Relaxed structures from a DFT study of atomic H adsorbed on Ni-terminated δ-Ni2Si(100) (axes b < a < c) precovered with 13.4 Si per nm²

They can include metastable forms and reference structures, such as a clean host or a free molecule. Learned potentials proposed many of the starting structures, and made any amorphous part.

A slab (HNi48Si38), relaxed in rev-vdW-DF2 with the first 32 atoms held:
87
Lattice="10.2355 0 0 -0.551 10.2207 0 0 0 22.5" pbc="T T F"
Ni 0.311 1.679 6
Ni 7.85 4.234 6
Ni 5.154 6.789 6
Ni 2.457 9.344 6
Ni 4.737 0.949 6.646
Ni 2.041 3.504 6.646
Ni 9.58 6.059 6.646
Ni 6.883 8.614 6.646
Si 9.008 0.055 6.872
Si 6.311 2.61 6.872
Si 3.615 5.165 6.872
Si 0.918 7.72 6.872
Si 2.542 1.332 7.232
Si -0.155 3.887 7.232
Si 7.384 6.443 7.232
Si 4.687 8.998 7.232
Ni 8.507 2.226 7.459
Ni 5.81 4.782 7.459
Ni 3.114 7.337 7.459
Ni 0.417 9.892 7.459
Ni 6.777 0.401 8.104
Ni 4.081 2.956 8.104
Ni 1.384 5.511 8.104
Ni 8.923 8.067 8.104
Ni 0.762 2.154 8.508
Ni 8.3 4.709 8.508
Ni 5.604 7.264 8.508
Ni 2.907 9.819 8.508
Ni 9.268 0.329 9.154
Ni 6.571 2.884 9.154
Ni 3.874 5.439 9.154
Ni 1.178 7.994 9.154
Si 5.003 1.225 9.294
Si 2.303 3.782 9.317
Si 9.846 6.332 9.292
Si 7.145 8.897 9.304
Si 8.776 2.497 9.695
Si 6.09 5.036 9.714
Si 3.357 7.621 9.733
Si 0.674 10.182 9.687
Ni 2.8 1.608 9.918
Ni 0.099 4.146 9.934
Ni 7.655 6.726 9.882
Ni 4.95 9.274 9.911
Ni 7.247 0.95 10.65
Ni 4.588 3.423 10.641
Ni 1.812 6 10.588
Ni 9.431 8.595 10.678
Ni 5.132 6.726 11.001
Ni 2.302 9.29 11.132
Ni 0.194 1.555 11.197
Ni 7.774 4.067 11.158
Ni 4.712 0.91 11.553
Ni 2.01 3.423 11.595
Ni 9.507 6.038 11.552
Ni 6.846 8.532 11.561
Si 3.533 5.076 11.894
Si 0.829 7.633 12.045
Si 8.357 10.196 11.972
Si 2.497 1.239 12.144
Si 6.233 2.524 12.13
Si 7.299 6.326 12.09
Si 4.62 8.932 12.146
Si 10.012 3.845 12.178
Ni 3.132 7.262 12.418
Ni 5.703 4.801 12.573
Ni 8.481 2.227 12.856
Ni 0.412 9.825 12.852
Ni 1.286 5.457 13.032
Ni 6.71 0.255 13.052
Ni 4.017 2.787 13.229
Ni 8.7 7.891 13.193
Si 0.335 1.669 13.721
Si 2.389 9.105 13.811
Si 7.634 4.135 13.858
Si 4.58 0.696 14.037
Si 4.851 6.472 14.041
Si 6.533 8.311 14.049
Si 1.97 3.435 14.096
Si 9.386 5.867 14.052
Si 8.268 0.896 14.712
Si 2.562 6.88 14.689
Si 9.374 9.426 14.733
Si 5.328 4.08 14.796
Si 1.036 5.231 15.469
Si 5.762 10.128 15.526
H -0.205 9.167 16.061

A slab (Ni48Si38), relaxed in rev-vdW-DF2 with the first 32 atoms held:
86
Lattice="10.2355 0 0 -0.551 10.2207 0 0 0 22.5" pbc="T T F"
Ni 0.311 1.679 6
Ni 7.85 4.234 6
Ni 5.154 6.789 6
Ni 2.457 9.344 6
Ni 4.737 0.949 6.646
Ni 2.041 3.504 6.646
Ni 9.58 6.059 6.646
Ni 6.883 8.614 6.646
Si 9.008 0.055 6.872
Si 6.311 2.61 6.872
Si 3.615 5.165 6.872
Si 0.918 7.72 6.872
Si 2.542 1.332 7.232
Si -0.155 3.887 7.232
Si 7.384 6.443 7.232
Si 4.687 8.998 7.232
Ni 8.507 2.226 7.459
Ni 5.81 4.782 7.459
Ni 3.114 7.337 7.459
Ni 0.417 9.892 7.459
Ni 6.777 0.401 8.104
Ni 4.081 2.956 8.104
Ni 1.384 5.511 8.104
Ni 8.923 8.067 8.104
Ni 0.762 2.154 8.508
Ni 8.3 4.709 8.508
Ni 5.604 7.264 8.508
Ni 2.907 9.819 8.508
Ni 9.268 0.329 9.154
Ni 6.571 2.884 9.154
Ni 3.874 5.439 9.154
Ni 1.178 7.994 9.154
Si 5.005 1.226 9.294
Si 2.302 3.783 9.316
Si 9.845 6.333 9.292
Si 7.147 8.899 9.312
Si 8.772 2.497 9.7
Si 6.085 5.039 9.713
Si 3.36 7.621 9.729
Si 0.669 10.182 9.697
Ni 2.801 1.608 9.911
Ni 0.097 4.146 9.931
Ni 7.655 6.723 9.886
Ni 4.949 9.278 9.912
Ni 4.578 3.429 10.638
Ni 1.817 6.002 10.591
Ni 7.284 0.926 10.67
Ni 9.414 8.605 10.673
Ni 5.128 6.73 11.003
Ni 7.774 4.099 11.134
Ni 2.326 9.294 11.114
Ni 0.176 1.555 11.19
Ni 4.717 0.917 11.55
Ni 9.512 6.042 11.548
Ni 2.008 3.425 11.592
Ni 6.841 8.543 11.56
Si 3.529 5.081 11.908
Si 0.829 7.642 12.036
Si 2.503 1.243 12.134
Si 6.235 2.538 12.106
Si 7.306 6.345 12.099
Si 8.38 10.167 12.091
Si 10.01 3.848 12.175
Si 4.624 8.935 12.151
Ni 3.127 7.272 12.427
Ni 5.705 4.809 12.565
Ni 8.46 2.251 12.82
Ni 0.442 9.829 12.81
Ni 6.692 0.273 13.049
Ni 1.284 5.461 13.033
Ni 4.012 2.786 13.231
Ni 8.714 7.919 13.19
Si 0.315 1.653 13.703
Si 7.632 4.135 13.857
Si 2.374 9.106 13.853
Si 4.859 6.483 14.039
Si 4.59 0.701 14.053
Si 1.954 3.425 14.091
Si 9.378 5.878 14.052
Si 6.549 8.318 14.063
Si 8.356 0.825 14.652
Si 2.565 6.871 14.695
Si 5.327 4.087 14.785
Si 9.591 9.339 14.878
Si 1.031 5.225 15.465
Si 5.823 10.149 15.529
